Calculated properties

Task: estimate the RPBE//rev-vdW-DF2 result for the surface reaction CpH_ads → Cp_ads + H_ads on TaSi2(10-12) with Si termination (remark: a much lower path may exist).
Answer: energy barrier for the surface reaction from the adsorbed initial state 0.99 eV and transition-state energy referenced to the vapor-phase reactant 0.83 eV

Q: What does DFT-PBEsol give for Cl substituting for Ti at the coincidence interface of C54 TiSi2(001) with Ti-terminated TiN(111) (one solute in every 1.38 nm², 7:19 surface cells coincident, 4.2° twist, TiN lattice strained by -3.1% and -3.6%, axes ordered from a (shortest) to c (longest)) (remark: not checked against measurements; an idealized interface, with no sites tried inside the TiN; the host has moments that may be an artifact; the interface was relaxed in a higher electronic state; the solute relaxes over 1 Å off that site)?
A: The energy of the solute at its most stable segregation site minus that on a substitutional site in bulk TiSi2 is -3.52 eV.

Q: What does LDA on r2SCAN+rVV10 geometries give for Sc in place of Hf at the 180° domain wall on (100) in polar orthorhombic (Pca21) HfO2 (with the tetragonal pattern kept and the polar layers in register, charge -1, defect at (0, 0, 0) of the non-polar parent's cell, one defect per 51 Å² of wall, wall moving with oxygen staying in its cation tetrahedron) (remark: not checked against measurements; the fixed cell favours places midway through a step; depends on the cell's width; uncorrected for its images' field, which can attract the wall)?
A: The migration barrier for the domain-wall step through the defect, easier direction is 0.339 eV, the activation energy of the single wall step that crosses the defect, taken in the harder direction is 0.342 eV, the overall barrier to wall passage through the defect, lower-barrier direction is 0.347 eV and the overall activation energy for the domain wall to cross the defect, harder direction is 0.349 eV.

Task: estimate the RPBE//r2SCAN+rVV10 result for the reaction In* + 3 HCl(g) + N2H4(g) → In vacancy holding 3 H + InCl3(N2H4)(g) at a top In atom (originally bonded to 5 O) on clean In2O3(111) slab with the bixbyite structure (1.78 nm² supercell) (remark: not checked against measurements; the last uptake includes an O atom's return to its site).
Answer: ΔE_overall per atom removed -2.46 eV

Q: What does ωB97X-D3(BJ) give for the reactant complex of the gas-phase reaction Al(CH3CH(CH3)O)(CH3)2 + cyclo[OSiH2OSiH2] → Al(OSiH2OSiH2OCH(CH3)2)(CH3)2 (singlet; second reactant: a molecular model of a siloxane ring of two Si; surface modeled: silica)?
A: The molar entropy at 298 K and 1 bar referenced to the isolated reactants is -194.9 J/(mol K), the aluminum–silicon interatomic distance for the additional bond joining the reactants is 2.72 angstrom, the Mayer bond order for the additional inter-reactant Al-Si bond is 0.18, the aluminum–hydrogen interatomic distance for the additional bond joining the reactants is 1.70 angstrom, the Mayer bond order for the additional inter-reactant Al-H bond is 0.49 and the Hirshfeld partial charge summed over the first reactant's atoms is 0.16 e.

Task: estimate the ωB97M-V//ωB97X-D3(BJ) result for the Ir(CO)2 + F⁺ dissociation channel of isolated IrF(CO)2⁺ (remark: not checked against measurements).
Answer: dissociation energy at 0 K 12.55 eV

Q: What does r2SCAN+rVV10 give for the reaction Ru(tmm)(CO)3 → Ru(tmm)(CO)2* + CO* (Ru(tmm)(CO)3 = tricarbonyl(trimethylenemethane)ruthenium) at a full inhibitor layer of butanethiol (bound by BuSH → C4H9* + S* + ½ H2; 2.7 per nm²), less one molecule per cell, on bare (110) face of tungsten (surface cell area 1.48 nm²) (remark: not checked against measurements; an unconfirmed saddle; the inhibitors move aside, over an unknown barrier)?
A: The apparent barrier (transition state vs. separated reactants) is -2.86 eV, the energy barrier with respect to the adsorbed state is 1.15 eV and the ΔETS, inhibited minus uninhibited surface, each at its best site is 2.87 eV.

Task: estimate the ωB97X-D3(BJ) result for the pre-reactive complex for the oxidative addition reaction CuCl + CH3OH → CuH(CH3O)Cl in the gas phase (S = 0).
Answer: d(O–H) for the bond broken by the reaction 0.96 angstrom, O–H Mayer BO (bond cleaved in the reaction) 0.95, copper–oxygen distance for the bond that the reaction forms 1.96 angstrom, Cu-O MBO (bond formed on reaction) 0.35, copper–hydrogen distance for the bond that the reaction forms 2.51 angstrom and Cu-H MBO (bond formed on reaction) 0.00

Task: estimate the LAK on r2SCAN geometries result for an O atom (bonded to 2 In and 1 Ga; 2.70 Å from the defect) at interstitial H (charge -1; as H on metal; nearest metals In at 1.8 Å, In at 2.0 Å, In at 2.4 Å, In at 3.2 Å and In at 3.6 Å) in amorphous In-Ga-Zn-O (In:Ga:Zn = 4:1:1) (remark: such values missed their lab check; a learned potential made the glass; the structure isn't a minimum in HSE06; usually not the lowest form at this charge; includes a lasting rearrangement of the glass).
Answer: ¹⁷O quadrupole coupling C_Q (eQV_zz/h) 5.40 MHz

Task: estimate the rev-vdW-DF2 result for the band of the free N-H stretch of hydrogen-bonded NH2 bonded to Al (one mode per cell) at the reacting site after the step N-H* + HfCl4 → N-HfCl3* + HCl on AlN(10-10) passivated with one NH2 group on every outermost Al and one H atom on every outermost N (0.9 nm² surface cell) (remark: the product may have lower forms).
Answer: ⟨d⟩ of the stretching bonds 1.020 angstrom

Task: estimate the DFT (r2SCAN) result for an O atom (bonded to 1 In, 1 Ga and 2 Zn; 3.81 Å from the defect) at interstitial H (charge -1; as a hydroxyl; nearest metals Zn at 2.5 Å, Ga at 2.5 Å, In at 2.6 Å, Zn at 2.6 Å and Zn at 2.9 Å) in amorphous In-Ga-Zn-O (In:Ga:Zn = 1:3:6) (remark: not checked against measurements; a learned potential made the glass; metals trap two of the electrons, and in HSE06 such forms are almost never as stable as charge +1; includes a lasting rearrangement of the glass; without the cell's charged background, about 0.2 eV higher per unit of positive charge; with the core hole its sign may differ).
Answer: initial-state contribution to the O 1s binding energy shift from the average over O atoms in the defect-free film 0.14 eV and initial-state O 1s core-level binding energy shift relative to the same atom in the defect-free structure -0.16 eV

Q: What does r2SCAN with semicore states give for an O atom (bonded to 3 Ga at 1.87 to 1.98 Å) (the lower in coupling of 2 such) in non-crystalline In-Ga oxide of metal composition In:Ga = 1:5 (pristine structure from quench run 1) (remark: such values missed their lab check; a learned potential made the glass)?
A: The ¹⁷O quadrupole coupling C_Q (eQV_zz/h) is 6.35 MHz.

Q: What does ωB97M-V/SMD//B3LYP-D4 give for the aqueous cleavage of the Sn-O bond of Sn(CH3)(OH)2-OSn(OH)2CH3 (a cluster model of a tin-oxo resist) by H2PO4⁻ (3 further explicit waters, etchant at 1 mol/L, a path on which the metal first binds the new group) (remark: this method missed its lab check; in ωB97M-V/SMD it lies below a neighboring minimum, so is no barrier from that side; includes the metal's uptake of water; the metal may hold too few waters; forms with a further bridge, which can be much lower, were left out)?
A: The ΔG‡(TS2, H transfer) measured from the separated reactants at 25 °C is -34.9 kJ/mol.

Task: estimate the r2SCAN+rVV10 result for 1L H-WSTe (Te-W-S, Te side down) on 1L WSe2 in the AbA CaC configuration (stacking listed bottom to top, anions in uppercase, layers strained to a common in-plane lattice constant) (remark: not checked against measurements).
Answer: calculated band gap Eg 0.82 eV

Task: estimate the HSE06 (relaxed in HSE06) + transition-state theory with r2SCAN prefactors result for O-vacancy defect in a-In-Ga-Zn-O of metal composition In:Ga:Zn = 5:1:6 (atomic) (model 6 (162 atoms/cell)) (remark: a learned potential made the glass; not checked against measurements).
Answer: log₁₀(D / cm² s⁻¹) at 100 °C for EF = E_CBM, including trapping at q = 0 -13.2, log₁₀(D / cm² s⁻¹) at 200 °C for EF = E_CBM, including trapping at q = 0 -10.7, log₁₀(D / cm² s⁻¹) at 300 °C for EF = E_CBM, including trapping at q = 0 -9.2 and log₁₀(D / cm² s⁻¹) at 400 °C for EF = E_CBM, including trapping at q = 0 -8.1

Q: What does ωB97M-V//ωB97X-D3(BJ) give for the gas-phase dissociation SiCl2(py) → SiCl(py) + Cl (py: pyridine) (remark: not checked against measurements)?
A: The energy required to break the bond at T = 0 K is 4.18 eV.

Q: What does HSE06-D3(BJ)//r2SCAN+rVV10 give for the reaction AsH3(g) → AsH2* + H* (dissociative adsorption) at facing atoms of two dimer rows (bare Si and bare Si) on clean Si(001)-(2×1) surface (2.36 nm² supercell) (remark: not checked against measurements; a state with two lone dangling bonds may have a lower, spin-polarized form)?
A: The overall reaction energy, from the separated reactants to the product is -2.32 eV.

Task: estimate the DFT (r2SCAN) result for a single H atom inserted into amorphous Pd78Cu6Si16 (energetically preferred site, mean of the cells) (remark: a lowest site has an imaginary mode, so a lower one may exist; a learned potential made the glass).
Answer: distance from H to the nearest host atom 1.81 Å and coordination number of H 4

Task: estimate the r2SCAN+rVV10 result for the reaction Sc(PMe3)* + PMe3(g) → Sc(PMe3)2* at a top Sc atom (originally bonded to 5 F) on ScF3(100) at its fivefold site (1.62 nm² supercell) (remark: not checked against measurements; a state may be metastable; includes a rearrangement of the surface).
Answer: ΔE_rxn for the ligand-uptake step 0.55 eV

Q: What does r2SCAN with semicore states give for a Ga atom (bonded to 4 O at 1.80 to 1.91 Å) in low-density amorphous InGaZnO4 (5.53 g/cm³) (pristine structure from quench run 1) (remark: such values missed their lab check; a learned potential made the glass)?
A: The ⁷¹Ga quadrupole coupling constant (C_Q) is 20.8 MHz.

Task: estimate the RPBE result for the bcc W(110) / δ-Ni2Si(010) junction (listed from the bottom up, matched at 9:2 surface cells, strained by up to 2.1%, each crystal's close-packed rows turned from the last one's by 6°) (remark: the same calculation in r2SCAN missed its lab check; an idealized interface).
Answer: work of adhesion of Ni2Si on W 3.76 J/m^2

Task: estimate the LC-ωPBE-D3(BJ)/SMD//B3LYP-D4 with no outer waters result for the aqueous conversion of [Y(SO4)(H2O)7]⁺ (square antiprismatic, singlet, ligand bound by 1 sulfuryl O) to [Y(SO4)(H2O)8]⁺ (tricapped trigonal prismatic, singlet, ligand bound by 1 sulfuryl O) (balanced by liquid water; ligand, in any protonation state: sulfate) (remark: not checked against measurements).
Answer: standard-state Gibbs free energy change (25 °C) 19.1 kJ/mol

Task: estimate the r2SCAN+rVV10 result for the etch step (*N)3Si(NH2) + HCl(g) → (*N)2SiCl(NH2) + *NH (HCl breaking the Si-N back bond) on amorphous Si3N4 with NH2 and NH surface densities of 4.3 and 4.3 nm⁻² (Si center with Si-N distances of 1.72, 1.75, 1.77 and 1.77 Å before reaction, 1.77 Å bond cleaved, 1.16 nm² simulation cell) (remark: its edge-sharing tetrahedra may be unusually reactive; one patch of a glass that a learned potential made; one site of one small amorphous model; the surface is metastable, as it has a lower form).
Answer: length of the new silicon–chlorine bond in the reaction product 2.08 angstrom and length of the new nitrogen–hydrogen bond in the reaction product 1.02 angstrom

Q: What does r2SCAN ΔSCF on r2SCAN+rVV10 geometries give for a Ti atom (bonded to 12 C) of gaseous bis(cyclopentadienyl)dimethyltitanium (TiCp2Me2) (isolated-molecule calculation) (remark: less sure for a transition metal in a compound)?
A: The Ti 2p3/2 CLS relative to Ti coordinated to 4 Cl in an isolated TiCl4 molecule is -3.89 eV, the Ti 2p3/2 CLS in the initial-state approximation, relative to Ti bonded to 4 Cl in an isolated TiCl4 molecule is -3.17 eV and the final-state contribution to the Ti 2p3/2 core-level shift relative to Ti bonded to 4 Cl in gas-phase TiCl4 is -0.72 eV.

Task: estimate the r2SCAN+rVV10 result for a 4-atom Sb cluster on α-cristobalite SiO2(101) with 4.9 F per nm² (lowest flat-lying form) (remark: the flat form isn't level).
Answer: d_min(Sb-Sb) in the cluster 2.77 angstrom, shortest distance to a surface F atom 3.46 angstrom, Σq_Bader over the cluster atoms 0.10 e, net Hirshfeld spin moment of the cluster 0.0 μB and E_adh, frozen free-cluster reference (positive = bound) 0.46 eV

Q: What does transition-state theory on r2SCAN+rVV10 give for MoCl5 adsorbed on TiN(111) capped by 1 ML O in the next-layer N positions, with one in three O bearing H (surface cell area 0.93 nm², p = 10 Pa) (remark: not checked against measurements; includes a rearrangement of the surface)?
A: The log10(θ) at adsorption-desorption equilibrium for the intact molecule, 250 °C, reactions ignored is 0.0.

Q: What does hybrid DFT (HSE06) give for a defect pair of a Ga vacancy and a Si atom occupying an In lattice site in CuAu-I ordered In0.5Ga0.5As (alloy with ordered site occupancies, energetically preferred defect structure taken separately for each charge) (remark: not checked against measurements)?
A: The change in charged-state formation energy at EF = VBM, q = -2, hydrostatic ΔV/V = -1.5% is -190 meV, the change in charged-state formation energy at EF = VBM, q = -2, hydrostatic ΔV/V = +1.5% is 167 meV, the formation energy at -2% (001) biaxial strain relative to the unstrained crystal, charge state -2, Fermi level at the valence band maximum is -373 meV, the formation energy at +2% (001) biaxial strain relative to the unstrained crystal, charge state -2, Fermi level at the valence band maximum is 194 meV, the E_form(ε = -1%) − E_form(ε = 0), uniaxial σ ∥ [100] in tetragonal indexing, q = -2, EF = EV, lowest-energy orientation is -161 meV and the E_form(ε = +1%) − E_form(ε = 0), uniaxial σ ∥ [100] in tetragonal indexing, q = -2, EF = EV, lowest-energy orientation is 0 meV.

Q: What does ωB97M-V with measured sublimation enthalpies give for the reaction MoH2(EtCp)2(g) + 28 N2O(g) → Mo(s) + 14 CO2(g) + 10 H2(g) + 28 N2(g) (remark: this method missed its lab check)?
A: The heat of reaction at 298 K (ΔH) is -83.37 eV.

Q: What does PBE0-D3(BJ)/SMD//B3LYP-D4 with no outer waters and a literature proton hydration energy give for the acid dissociation [Ir(OH)3(H2O)3] ⇌ [Ir(OH)4(H2O)2]⁻ + H⁺ in water (remark: the same calculation in ωB97M-V/SMD missed its lab check; the method's mean absolute error on like measurements is 4.1 log units)?
A: The pK_a at 25 °C is 12.9.

Q: What does transition-state theory on ωB97M-V//PBE0-D3(BJ) give for the gas-phase reaction Sn(OMe)4 + HF → SnF(OMe)3 + MeOH (remark: not checked against measurements; the saddle lies below the separated products; the reactants first form a complex; the barrier from the reactants' complex may be much higher)?
A: The common logarithm of the pseudo-unimolecular rate constant in s⁻¹ at 200 °C with the co-reactant at 100 Pa is 6.6, the common logarithm of the pseudo-unimolecular rate constant in s⁻¹ at 300 °C with the co-reactant at 100 Pa is 5.9 and the common logarithm of the pseudo-unimolecular rate constant in s⁻¹ at 400 °C with the co-reactant at 100 Pa is 5.5.

Q: What does hybrid DFT (HSE06) give for an Ag atom occupying a Si lattice site in 4H-SiC (most favourable atomic arrangement for each defect charge) (remark: the spin is unsure; not checked against measurements)?
A: The ε(0/-1) − E_VBM at ΔV/V = -1.5% (hydrostatic) is 1.485 eV, the ε(0/-1) − E_VBM at ΔV/V = +1.5% (hydrostatic) is 1.466 eV, the Fermi level above EV at which the stable charge state changes between 0 and -1, with -2% biaxial strain in the (001) plane is 1.268 eV, the Fermi level above EV at which the stable charge state changes between 0 and -1, with +2% biaxial strain in the (001) plane is 1.494 eV, the (0/-1) charge transition level above the VBM at -1% strain under uniaxial stress along [100], most favorable defect orientation is 1.383 eV and the (0/-1) charge transition level above the VBM at +1% strain under uniaxial stress along [100], most favorable defect orientation is 1.462 eV.

Task: estimate the ωB97M-V//r2SCAN+rVV10 with a CCSD(T) cluster correction result for the reaction GeH2(g) + H* → GeH3* (insertion in a surface bond) at a surface Ge atom next to Si on Si(001)-2x1:H (2.36 nm² supercell) (remark: not checked against measurements).
Answer: activation energy with respect to the adsorbed reactant 0.29 eV, apparent activation energy (TS relative to the separated reactants) -0.60 eV and backward reaction barrier 1.63 eV